First-principles data

SrAu2SnSe3S (P1); r2SCAN meta-GGA (remark: doubtful: the cell and its end members may not have kept one structure); mixing energy relative to SrAu2SnSe4 and SrAu2SnS4 in the I222 structure: -0.622 meV/atom